DFT results

At the rev-vdW-DF2 level, R-type (parallel) bilayer GaS with the stacking sequence AbbA BccB (registry given bottom first, anions in caps, symmetric dual-gate FET doping, electronic T = 300 K, frozen ions, top-minus-bottom vacuum offset with both sides extrapolated to the slab center (halfway between the outermost atoms)) (remark: the same calculation in r2SCAN+rVV10 missed its lab check) shows a step in electrostatic potential with 3×10¹³ excess electrons per cm² of 0.9 mV.

At the r2SCAN+rVV10 level, the reaction Si-Si + HF → Si-F + H-Si of one molecule with one Si-Si bond in amorphous hydrogenated silicon with 10 at.% hydrogen content (simulated as H$_{12}$Si$_{108}$) (reaction at one typical bond 2.36 Å long, with 4 Si around the attacked silicon and 4 Si around the outgoing one, whose remaining bonds lie 88°, 102° and 111° from the reacting bond) (remark: this method missed its lab check on reaction energies; a learned potential made the glass; other bonds change too; some cells of the glass have a lower form) shows a ΔG of reaction at 25 °C, 1 bar per gas of 0.52 eV, a ΔG of reaction at 400 °C, 1 bar per gas of 1.09 eV and a ΔG of reaction at 900 °C, 1 bar per gas of 1.81 eV.

At the r2SCAN-D4/SMD//B3LYP-D4 level, the aqueous cleavage of the Si-H bond of Si(SiH3)(CH3)(OH)-H (a cluster model of silicon with carbon) by water (microsolvated by 3 additional waters, in pure water, associative channel, not the lowest located) (remark: this method missed its lab check) shows a ΔG‡(25 °C, largest rise from reactants or any earlier minimum) of 103.2 kJ/mol.

At the PBEsol level, Be on Fe's site in bcc Fe (Im-3m) (remark: the same calculation in RPBE missed its lab check) shows an Ω$_{rel}$ of -3.4 Å³, a formation energy sensitivity to equibiaxial tensile strain in the (110) plane, ∂E$_{form}$/∂ε of 59 meV/% and a dE_f/dε (uniaxial stress ∥ [100], tensile ε > 0) of 14 meV/%.

According to r²SCAN, Cu substituting for Si at the Σ5 (310)[001] symmetric tilt grain boundary in diamond-cubic Si (substituting on the most open Si site, charge 0, one solute atom per 0.94 nm²) (remark: not checked against measurements) has an impurity segregation energy with respect to the substitutional position in bulk Si (negative = attractive) of -0.14 eV.

At the LAK on r2SCAN geometries level, an O atom (bonded to 4 In; 2.54 Å from the defect) at interstitial H (charge -1; as H on metal; nearest metals In at 2.0 Å, In at 2.0 Å, In at 2.7 Å, In at 3.1 Å and In at 3.2 Å) in amorphous In-Zn oxide (In:Zn = 5:1) (remark: such values missed their lab check; a learned potential made the glass; usually not the lowest form at this charge; includes a lasting rearrangement of the glass; the sign means little, as η is near 1) shows an oxygen-17 quadrupolar coupling C_Q of 2.20 MHz.

According to transition-state theory on PBEsol with r2SCAN+rVV10's prefactor, a single Cu adatom on a single pseudomorphic layer of W on Mo(110) (remark: not checked against measurements; the added element's arrangement is assumed) has a rate constant k$_{hop}$(25 °C) per path, easiest direction of 2.3e+06 s⁻¹, a rate constant k$_{hop}$(100 °C) per path, easiest direction of 3.1e+07 s⁻¹, a rate constant k$_{hop}$(250 °C) per path, easiest direction of 6.3e+08 s⁻¹ and a rate constant k$_{hop}$(400 °C) per path, easiest direction of 3.3e+09 s⁻¹.

At the HSE06 level, monoclinic (P21/c) HfO2 with Fe on 12.5% of the cation sites and compensating vacancies on 3.12% of the O sites (stress-free, one quasi-random Hf28Fe4O62 cell) shows a one third of the trace of the static dielectric tensor at fixed strain of 17.2, a lowest eigenvalue of the clamped static dielectric tensor of 15.1, a median principal value of the static relative permittivity tensor, constant strain of 17.5 and a largest principal static dielectric constant at fixed strain of 19.0.

At the HSE06 level, interstitial H near the interface of monoclinic HfO2(001) on amorphous SiO2 (1.6 Å into the amorphous SiO2 from interface 1, bonded to 1 O at charge +1, bonded to 1 Si at charge -1) (remark: one site in one model; a metastable level; includes a wider rearrangement of the stack; the H stays a proton, with its electrons on the stack's own atoms; this method missed its lab check; includes rebonding) shows a vertical level above the valence band of monoclinic HfO$_{2}$, charge 0 to +1 of 1.19 eV, a relaxation energy after the vertical transition from charge 0 to +1 of 4.29 eV and a configuration coordinate displacement ΔQ for the +1/0 transition of 8.1 amu^½ Å.

At the PBEsol on rescaled r2SCAN geometries level, a self-supporting film (orientation (110), thickness 0.61 nm) of AlNi (#221) (thickness: 3 atomic layers, top-side adsorbate: ordered F at 8.6 atoms/nm², temperature: 300 K, transport direction: [001]) (remark: not checked against measurements) shows a ballistic conductance per unit width of 6.72 G₀/nm, a conductance per unit cross-section in the ballistic limit of 0.857 ×10¹⁵ S/m², a ballistic conductance per unit area normalised by its bulk value of 0.862, a bulk-normalized conductivity (CRTA, same τ as bulk) of 0.498 and a ballistic conductance normalized to the clean-film value in the same crystallographic direction of 0.715.

According to LAK on r2SCAN geometries, an H atom (neighbours Zn at 1.67 Å (which has 4 O), Zn at 1.72 Å (4 O); nearest O at 2.24 and 2.48 Å) with the most spin in its sphere at interstitial H (charge 0; as H on metal; nearest metals Zn at 1.7 Å, Zn at 1.7 Å, Ga at 3.0 Å, Zn at 3.3 Å and In at 3.4 Å) in amorphous InGaZnO4 of low density (5.53 g/cm³) (remark: a learned potential made the glass; the structure isn't a minimum in HSE06; this form is never the stable one in HSE06) has a local s spin magnetization inside the PAW sphere of 0.152 electrons.

According to r2SCAN+rVV10, polar o-Hf$_{0.5}$Zr$_{0.5}$O$_{2}$ with 12.5% of the cations replaced by B and 3.12% of the O sites left vacant as compensation (0 GPa, Hf$_{14}$Zr$_{14}$B$_{4}$O$_{62}$ quasirandom supercell, single configuration, single domain, 1-axis on the long axis, 3-axis on the polarization vector as defined from cubic fluorite) (remark: not checked against measurements) has a stiffness matrix element C11 of 306 GPa, a stiffness matrix element C22 of 306 GPa, a stiffness matrix element C33 of 350 GPa, a stiffness matrix element C23 of 102 GPa, a stiffness matrix element C13 of 100 GPa and a stiffness matrix element C12 of 102 GPa.

According to r2SCAN+rVV10, pseudomorphic Ru/Rh(100) (3 atomic layers) has a work function of 5.02 eV, a shortest adlayer–Rh(substrate) interatomic distance, first adlayer of 2.65 Å, a Bader charge q per atom, first atomic layer of 0.08 e, a top-layer spin magnetic moment per atom (Hirshfeld, absolute value) of 0.00 μ_B and a top-layer d-band centroid relative to the Fermi energy of -1.46 eV.

According to HSE06, an O vacancy with added 2 H near the interface of HfO2 on Si(001) (0.3 Å into the amorphous HfO2 from interface 1, the upper (001) face of Si against HfO2) (remark: one site in one model; the defect moves or rebonds away from this site; a nearby site is lower; the passivant doesn't stay bonded at the defect; its depth differs with its charge; not checked against measurements) has a binding energy (positive if bound) relative to 2 free H atoms (Fermi level at the VBM of Si) of 6.13 eV and a binding energy (positive if bound) relative to 2 free H atoms (Fermi level at mid-gap of Si) of 5.00 eV.

According to ωB97M-V//ωB97X-D3(BJ), the gas-phase dissociative ionization e⁻ + Si(OH)(OEt)3 → Si(OEt)3⁺ + OH + 2 e⁻ (remark: not checked against measurements) has a thermochemical threshold at 0 K of 11.63 eV.

According to RPBE, the Zn atom at the [1-100]-axis symmetric tilt grain boundary on the (11-22) plane of hcp Ru (one segregated atom for every 0.95 nm² of boundary) (remark: only its sign in r2SCAN was checked against measurements) has a ΔW$_{sep}$ per solute atom (Rice-Wang), solute at the most stable site of either fracture surface, negative for embrittlement of -1.18 eV.